Computed values

Compound; Symmetry; Case; Method; Remark; Result
Au2AgIn2; Pmmn; -; vdW-DF-cx; -; DOS within ~0.4 eV of EF 0.338 states/eV per atom
Li2NiCuO4; P2/m, monoclinic; Ag_{Ni}, substitution level 1/4; DFT-HSE06; -; substitutional energy 4.27 eV
SnGeSeTe; R3m, rhombohedral; -; mBJ; -; "calculated widest band gap in the vicinity of the Fermi level 0.664 eV; calculated E_gap (HOMO-LUMO) 0.664 eV"
Au2Al (100) surface; Pnma, orthorhombic; 13.6 Å thick; SOGGA; doubtful: it includes the strain energy of another functional's geometry; γ_surf 1.46 J m-2
Y4InS3; I4/mmm; -; DFT-PBEsol; -; "C33 211.7 GPa; C44 30.71 GPa; frequency of the highest optical mode at Γ in the computed cell 310.6 1/cm; Poisson's ratio from the Hill-averaged bulk and shear moduli 0.257; polycrystalline P-wave velocity 5.287 km s⁻¹; speed of sound (shear waves, polycrystal) 3.024 km s⁻¹"
CoCu2Al; -; (11-20) thin film, thickness of about 8 Å, with substitution of the outermost Al by Sn; DFT-PBEsol; -; magnetic moment 0.32 Bohr magnetons per atom
Y2Pd5Si2; P4/mmm, tetragonal; As_{Si}, substitution level 1/8; DFT-r2SCAN; -; substitutional energy 0.13 eV
post-perovskite manganese metagermanate; -; Va_{Ge}⁰, 30-atom host supercell, chemical potentials taken from the elemental phases; DFT-r2SCAN; "not the ground state; doubtful: two programs disagree under PBEsol"; formation energy 3.02 eV
Sn3Ge4; P-1, triclinic; Sb_{Sn} (site 3 of 3), substitution level 1/12; DFT (LDA); -; DOS within ~0.4 eV of EF 0.150 states/eV per atom
θ-Al2Cu; I4/mcm; Ni substituting for Al, 6.25% Ni; DFT-r2SCAN; -; DOS within ~0.4 eV of EF 0.327 states/eV per atom
dreyerite (bismuth orthovanadate); -; (100) slab, 11.0 Å thick; DFT-HSE06; -; electron affinity (EA) 4.37 eV
GaAlBAs2P; C2, monoclinic; -; DFT-HSE06; -; calculated VBM–CBM gap 1.26 eV
LaNiSiN; P4/nmm; (100) surface, 5.7 Å film; PBEsol+DMFT; -; "largest screened d-shell local moment in the paramagnetic phase 0.065 μB; largest unscreened (instantaneous) d-shell local moment 0.990 μB; quasiparticle mass enhancement 1/Z 1.147"
Au4FBr3; Cmm2, orthorhombic; Va_{F}⁰, cell size N_atoms = 32; HSE06+D3(BJ); -; "calculated widest band gap in the vicinity of the Fermi level 1.458 eV; calculated E_gap (HOMO-LUMO) 0.000 eV"
NiSiP2; P3m1, trigonal; -; DFT-PBEsol; -; "DOS within ~0.2 eV of EF 0.358 states/eV per atom; Fermi-surface average of vF 5.784 10⁵ m/s; VRH shear modulus G 47.57 GPa; isotropic Young's modulus in the Voigt–Reuss–Hill (VRH) scheme 125.4 GPa; C11 165.3 GPa; C12 77.87 GPa"
LaYAl2 (110) surface; P4/mmm, tetragonal; 10.3 Å thick; DFT-r2SCAN; -; calculated VBM–CBM gap 0.00 eV
cubic titanium trialuminide; -; -; DFT (LDA); -; DOS within ~0.4 eV of EF 0.580 states/eV per atom
Nb2W2S5Se3; Pm, monoclinic; P_{Se} (site 1 of 3), substitution level 1/6; HSE06+D3(BJ); -; substitutional energy 1.77 eV
Ba3AlSn2O9; P-3m1, trigonal; -; r2SCAN-L; -; DOS within ~0.4 eV of EF 0.593 states/eV per atom
ScAgZnAl (110) surface; F-43m, cubic; 6.8 Å thick; DFT-r2SCAN; -; "avg. NN distance rNN 2.748 Å; vertical distance between the film's topmost and bottommost nuclei 5.075 Å; minimum interatomic distance 2.712 Å"
BaLaNiBiO6; Cm, monoclinic; Va_{Ba}⁰, cell size N_atoms = 40; PBEsol+DMFT; -; "largest screened d-shell local moment in the paramagnetic phase 0.287 μB; largest unscreened (instantaneous) d-shell local moment 1.301 μB"
FeCo4Ni (11-20) surface; P3m1, trigonal; 3.7 Å thick; DFT-HSE06; doubtful: the cells may differ in a second way, such as a distortion that only some of them made, so their differences needn't come from the stated change; "DOS within ~0.2 eV of EF 0.157 states/eV per atom; spin polarization near EF 35.68 %"
CrCo2 (010) surface; Cmcm, orthorhombic; 6.4 Å thick; DFT-r2SCAN; doubtful; magnetic moment 0.32 Bohr magnetons per atom
TaCuGa2; P4/mmm, tetragonal; -; r2SCAN+SOC; -; DOS within ~0.4 eV of EF 0.206 states/eV per atom
PtPd5GeSi2 (010) surface; Amm2, orthorhombic; 5.6 Å thick; DFT-HSE06; doubtful: the k-mesh, or the interpolation on it, may be too coarse; WF 4.62 eV
CaMgGa2Al; -; (100) thin film, thickness of about 11 Å, with substitution of the outermost Al by In; DFT-PBEsol; -; "avg. NN distance rNN 2.696 Å; vertical distance between the top and bottom atoms 9.085 Å; shortest interatomic distance between a substituted site and the remainder of the film 2.724 Å"
Ti4Ru; P-1, triclinic; -; DFT-r2SCAN; -; DOS within ~0.4 eV of EF 1.172 states/eV per atom
Ag2Si4BiAs5; P1, triclinic; -; PET-OMAD-S (machine-learned potential); -; K0 61 GPa
YTlP2Se6; P21, monoclinic; P_{Se}⁰ (site 6 of 6), cell size N_atoms = 40; DFT-HSE06; -; "calculated widest band gap in the vicinity of the Fermi level 2.144 eV; calculated E_gap (HOMO-LUMO) 0.000 eV"
HfPtSi; Pnma, orthorhombic; As_{Si}, substitution level 1/8; DFT-r2SCAN; -; "a-axis length 6.576 Å; b lattice parameter 3.901 Å; length of lattice vector c 7.548 Å; average distance from the dopant site to its 9 nearest neighbors 2.707 Å; relative change in mean atomic volume 0.848 %"
PdAl3; P21/m, monoclinic; Zn_{Al} (3-fold site), substitution level 1/36; HISS; -; DOS within ~0.4 eV of EF 0.199 states/eV per atom
PbCdSe2; R3m, rhombohedral; Sb_{Se} (3-fold site), substitution level 1/14; vdW-DF-cx; doubtful: the moment doesn't fit the electron count, so bands are partly filled on this k-mesh; "total spin magnetic moment of the cell 0.782 μB; maximum spin magnetic moment on a single atom 0.368 μB"